Computed values

Q: What does DFT (PBEsol) give for InGaS2 (Pmn21) (-2.4% uniaxial strain along [010]) (remark: doubtful: it relaxed to a cell whose proportions differ from the given one's by over 8%; without LO-TO splitting)?
A: The highest zone-center phonon is 367 cm⁻¹.